Computed values

When a vanadium-on-Ge substitution in tetragonal ordered Ge0.25Si0.75 [P-4m2] (ordered alloy, at the chemical-potential limit that minimizes the defect formation energy, μ_V = -1.39 eV and μ_Ge = 0 eV referenced to the elements) is calculated with r2SCAN with HSE06 band edges (remark: the defect may not keep this charge in a larger cell; not checked against measurements), the formation energy (charge +1, Fermi level at VBM) is 4.67 eV.
When the gas-phase reaction Fe(CO)5 → Fe(CO)4 + CO is calculated with ωB97M-V//PBE0-D3(BJ) (remark: this method missed its lab check; unsure, as CCSD(T) disagrees; a ground state's spin is unsure), the bond dissociation enthalpy (BDE) at 298 K is 134.1 kJ mol⁻¹, the Gibbs free energy of reaction at 298 K and 1 bar is 79 kJ mol⁻¹, the Gibbs free energy of reaction at 500 K and 1 bar is 40 kJ mol⁻¹ and the Gibbs free energy of reaction at 700 K and 1 bar is 3 kJ mol⁻¹.
We ran rev-vdW-DF2//PBE0-D3(BJ) on the gas-phase reaction HfCl4 → HfCl3 + Cl (remark: not checked against measurements) and found that its molar reaction enthalpy at 298 K is 502.8 kJ mol⁻¹.
When the reaction AsH3(g) + Cl* → AsH2* + HCl(g) (exchange with a surface group; the two bonds swap partners) at a surface Ge atom next to Ge on Cl-terminated Si(001)-(2×1) (2.36 nm² surface cell) is calculated with ωB97M-V//r2SCAN+rVV10 (remark: not checked against measurements; includes a rearrangement after desorption), the energy required to desorb the gaseous product is -0.14 eV.